{"compound": "GaAl4P5", "space_group": "Imm2", "system": "V_P (q = 0) center (next to 3 Al and 1 Ga), 30-atom cell", "method": "DFT (r2SCAN)", "average outward breathing displacement of the defect's nearest neighbours [Å]": -0.188, "largest host-atom relaxation distance [Å]": 0.314}
{"compound": "MgCdTe2", "space_group": "P3m1", "system": "(11-20) surface, 6.9 Å film", "method": "DFT (PBEsol)", "ionisation energy [eV]": 5.63}
{"compound": "CoGa2", "space_group": "P4/mmm", "system": "(001) surface, 5.7 Å film", "method": "DFT (PBE)", "N(E) within ~0.2 eV of E_F [states/eV per atom]": 0.759}
{"compound": "TaSiC2", "space_group": "P-4m2", "system": "N substituting for C, 1 in 16", "method": "MACE-MPA-0 (machine-learned potential)", "energy of substitution [eV]": -1.95}
{"compound": "B2NP", "space_group": "R3m", "system": "(11-20) surface, 7.3 Å film", "method": "LAK", "ionisation energy [eV]": 5.25}
{"compound": "MoWS4", "space_group": "Cm", "system": "2D form, 2 layers", "method": "PBE+D3(BJ)", "direction-averaged hole mass m_h (harmonic mean) [m₀]": 0.935}
{"compound": "Y3SiF5", "space_group": "P-62m", "system": "V_Y (q = 0) center, 27-atom cell", "method": "DFT (LDA)", "largest single-site spin moment (m_max) [μB]": 0.246}
{"compound": "GaP", "measured": "smallest direct gap 2.8 eV", "method": "PBE+D4", "calculated E_g^dir [eV]": 1.800}
{"compound": "SnSiGe2", "space_group": "I-42d", "system": "(110) surface, 4.2 Å film, hydrogen-capped", "method": "DFT (PBE)", "ionisation energy [eV]": 4.99}
{"compound": "PbSnS2", "space_group": "R-3m", "system": "(10-10) surface, 7.3 Å film", "method": "hybrid DFT (HSE06)", "calculated E_g^dir [eV]": 1.425}
{"compound": "Sb4Se3S3", "space_group": "Pmn21", "system": "2D form, 2 layers", "method": "PBE+D3(BJ)", "nearest-neighbor distance averaged over all atoms [Å]": 2.604, "height difference Δz between the highest and lowest atoms [Å]": 10.77, "average interlayer spacing [Å]": 5.819}
{"compound": "FeNiTlTeS", "space_group": "C2221", "method": "DFT (PBEsol)", "remark": "not the ground state", "formation energy per atom [eV/atom]": -0.24}
{"compound": "LiBaP", "space_group": "P31m", "system": "Ge_P center (next to 3 Ba and 6 Li), 1 in 9", "method": "DFT (PBEsol)", "energy of substitution [eV]": 1.82}
{"compound": "FeRhGe", "space_group": "P-62m", "method": "DFT (PBEsol)", "N(E) within ~0.4 eV of E_F [states/eV per atom]": 0.850, "spin polarization P close to the Fermi level [%]": -63.89, "largest single-site spin moment (m_max) [μB]": 2.662}
{"compound": "Cd2Zn2TeSe3", "space_group": "R3m", "method": "MACE-MPA-0+D3(BJ) (machine-learned potential)", "remark": "doubtful: the cell and its end members may not have kept one structure", "mixing energy relative to CdZnTe2 and CdZnSe2 in the R3m structure [meV/atom]": 34.23}
{"compound": "WMoSe3Te", "space_group": "C2/m", "system": "2D form, 1 layer", "method": "DFT (r2SCAN)", "remark": "doubtful", "ionisation energy [eV]": 5.46}
{"compound": "LiBiBa6N2", "space_group": "P-6m2", "method": "AM05", "highest Γ-point phonon frequency of the simulation cell [cm-1]": 418.5, "mixing energy relative to LiBa3N and BiBa3N in the P63/mmc structure [meV/atom]": 38.35}
{"compound": "NaCl-type CrTe", "measured": "CrTe (B8_1 (NiAs type), P63/mmc): band gap 0 eV (metallic, no gap)", "method": "DFT (PBE)", "calculated energy band gap [eV]": 0.00}
{"compound": "eta-AuSn4", "space_group": "Ccce", "system": "(001) surface, 6.6 Å film", "method": "DFT (PBE)", "WF [eV]": 4.02}
{"compound": "CdHgSSe", "space_group": "R3m", "method": "Stillinger-Weber (force field)", "V/N [Å³ per atom]": 26.4}
{"compound": "BaS", "space_group": "P63/mmc", "system": "(11-20) surface, 4.4 Å film", "measured": "BaS (cubic, Fm-3m): electron affinity 0.84 eV (800 K)", "method": "DFT (PBEsol)", "E_vac − E_CBM [eV]": 2.29}
{"compound": "Ge3Sn", "space_group": "P3m1", "method": "WC", "remark": "doubtful: it includes the strain energy of another functional's geometry", "formation energy per atom [eV/atom]": 0.06}
{"compound": "Mg2Zn2S3Te", "space_group": "Amm2", "method": "DFT (r2SCAN)", "highest Γ-point phonon frequency of the simulation cell [cm-1]": 387.1, "mixing energy relative to Zn4S3Te and Mg4S3Te in the Amm2 structure [meV/atom]": 13.41}
{"compound": "TaVC2", "space_group": "P4/mmm", "method": "DFT (PBEsol)", "lattice constant a [Å]": 3.052, "lattice constant c [Å]": 4.304, "crystal density [g cm⁻³]": 10.60, "nearest-neighbor distance averaged over all atoms [Å]": 2.152, "shortest nearest-neighbor distance [Å]": 2.152}
{"compound": "1T-HfSe2", "space_group": "P-3m1", "system": "2D form, 1 layer", "method": "DFT (PBE)", "ionisation energy [eV]": 5.65}
{"compound": "ScAlN2", "space_group": "R-3m", "system": "Si_Al center, 1 in 8", "method": "DFT (PBE)", "calculated largest energy gap near the Fermi level [eV]": 0.467, "calculated energy of the lowest unoccupied state relative to the highest occupied state [eV]": 0.000}
{"compound": "MnP-type NiSi", "space_group": "Pnma", "system": "(100) surface, 5.2 Å film", "method": "DFT (PBE)", "γ_surf [J/m²]": 2.07}
{"compound": "CsI", "space_group": "Fm-3m", "measured": "CsI (Pm-3m): formation enthalpy -337 kJ/mol (298 K)", "method": "DFT (r2SCAN)", "remark": "doubtful: it includes the strain energy of another functional's geometry", "formation energy per atom [eV/atom]": -1.89}
{"compound": "ReRu", "space_group": "P-3m1", "system": "(10-10) surface, 7.1 Å film", "method": "DFT (PBE)", "WF [eV]": 4.73}
{"compound": "Ga3AsSb2", "space_group": "I-4m2", "system": "(100) surface, 6.3 Å film", "method": "SCAN", "remark": "doubtful: it includes the strain energy of another functional's geometry", "γ_surf [J/m²]": 0.63}
{"compound": "HfZrSe4", "space_group": "I-4m2", "method": "DFT (PBEsol)", "V/N [Å³ per atom]": 25.4}
{"compound": "CrMoN2", "space_group": "P63/mmc", "method": "PET-OMat-S (machine-learned potential)", "remark": "without LO-TO splitting", "top zone-centre optical mode [cm-1]": 612}